Task: estimate the r2SCAN with HSE06 band edges result for Ge on Zr's site in ZrGe2O6 (C2/c).
Answer: no. of unpaired electrons for defect charge +1 1, no. of unpaired electrons for defect charge 0 0.00 and no. of unpaired electrons for defect charge -2 0.00

Task: estimate the hybrid DFT (HSE06) result for F_O in triclinic SrZr(PO4)2 (P-1) (crystallographic site 2i, (x, y, z) = (0.31, 0.9, 0.58)).
Answer: (1+/1−) CTL above the VBM 4.55 eV and (1+/1−) CTL below the CBM 1.54 eV

Task: estimate the r2SCAN+rVV10 with HSE06 band edges result for rhombohedral CsPrS2 (R-3m).
Answer: p-type limit of EF − EV 0.10 eV and n-type Fermi-level limit below the conduction band edge -0.86 eV

Q: What does DFT (r2SCAN) give for a (001)-oriented surface of orthorhombic TmNiSi2 (Cmcm) (top layer TmNiSi2, then TmNiSi2)?
A: The work function φ is 4.23 eV.